the gas-phase reaction GaMeCl2 → GaCl2 + Me by ωB97M(2)//PBE0-D3(BJ) (remark: not checked against measurements) => bond strength as the dissociation enthalpy at T = 298 K 321.2 kJ mol⁻¹
hexagonal wurtzite Al0.67Sc0.33N with a cation-site Be fraction of 2.08% and an anion-site O fraction of 2.08%, fully relaxed Al31Sc16BeN47O supercell, one special quasi-random structure by DFT (PBEsol) (remark: the same calculation in r2SCAN+rVV10 missed its lab check) => ε∞ perpendicular to c 5.36, high-frequency dielectric constant parallel to the c axis 5.68
pseudomorphic Nb on W(110) by DFT (PBEsol) (remark: the same calculation in r2SCAN+rVV10 missed its lab check on wetting; the program warned about an electronic state) => per-atom atomization energy of the first adsorbed monolayer, to free atoms and the bare substrate 8.28 eV
amorphous oxide of Ga and Zn in the atomic ratio 2:1, Zn atom (bonded to 4 O; 3.45 Å from the defect) at an O vacancy holding one H (charge -1; as H on metal; the missing O was bonded to 3 Ga; nearest metals Ga at 1.4 Å, Ga at 1.6 Å, Ga at 2.2 Å, Ga at 3.4 Å and Zn at 3.4 Å) by r2SCAN meta-GGA (remark: such values missed their lab check; a learned potential made the glass; metals trap two of the electrons, and in HSE06 such forms are almost never as stable as charge +1) => ⁶⁷Zn quadrupole coupling C_Q (eQV_zz/h) -19.2 MHz, EFG tensor asymmetry 0.88
orthorhombic Ta3O8 (Pmma) by rev-vdW-DF2 (remark: not checked against measurements; open d shells are described poorly without a U) => ΔHf(298 K) from Ta(s) and O2(g, 1 bar), harmonic approximation -2.766 eV/atom
the gas-phase dissociative electron attachment e⁻ + GaCl2(NHtBu) → GaCl(NHtBu)⁻ + Cl by B2GP-PLYP-D3(BJ)//ωB97X-D3(BJ) (remark: not checked against measurements) => thermochemical onset at 0 K 2.05 eV
normal-density SiO2 continuous random network generated by bond switching, reaction Si-O + H2O → Si-OH + H-O of one molecule with one Si-O bond, one representative site, d(Si–O) = 1.61 Å, ∠Si–O–Si = 166°, attacked Si bound to 4 O, leaving O to 2 Si by r2SCAN on r2SCAN+rVV10 geometries (remark: the same calculation in r2SCAN+rVV10 missed its lab check on reaction energies; the glass is a bond-switching model; other bonds change too; the attacked bond doesn't fully break) => reaction energy relative to the gas-phase molecule and the pristine glass (negative = exothermic) 0.58 eV
monoclinic hafnium zirconate (Pc), C_O–Al_Zr center, chemically ordered alloy, most stable configuration at every charge state by DD-r2SCAN (remark: the supercell may bias an open shell's anisotropy; not checked against measurements) => P_min (q = 0), lowest principal value of the elastic dipole tensor Pij (P > 0 for expansion) -0.5 eV, middle principal value of the elastic dipole tensor Pij at q = 0 (positive = expands the crystal) 4.8 eV, largest eigenvalue of the defect force-dipole tensor at charge 0 (positive when the defect expands the lattice) 12.3 eV
gaseous trimethylsilane (SiHMe3), C atom (bonded to 3 H and Si; one of 3 alike), isolated molecular species by r2SCAN+rVV10 => internuclear distance of the carbon-hydrogen bond 1.09 Å, internuclear distance of the carbon-silicon bond 1.87 Å
cubic gold dialuminide (Fm-3m), point defect N_i, alternative low-energy configuration, N coordinated to 3 Al and 1 Au, 1.51 Å from the closest Al site of the defect-free lattice by r2SCAN meta-GGA (remark: rough, from a coarse k-mesh) => trace of the relaxation volume tensor 9.6 Å3
NH3* + O* → NH2* + OH* on Al-terminated RuAl(100) by harmonic transition-state theory on rev-vdW-DF2 (remark: this method missed its lab check on barriers) => log10(k_rev/s⁻¹) at 300 °C, per site at unit coverages 10.0
amorphous Ga2O3 (a-Ga2O3), O atom (bonded to 3 Ga; 3.65 Å from the defect) at interstitial H (charge +1; as a hydroxyl; nearest metals Ga at 2.3 Å, Ga at 2.6 Å, Ga at 2.7 Å, Ga at 2.8 Å and Ga at 2.9 Å) by r2SCAN meta-GGA (remark: such values missed their lab check; a learned potential made the glass; includes a lasting rearrangement of the glass) => electric quadrupole coupling constant C_Q of the O-17 nucleus 5.42 MHz, EFG tensor asymmetry 0.69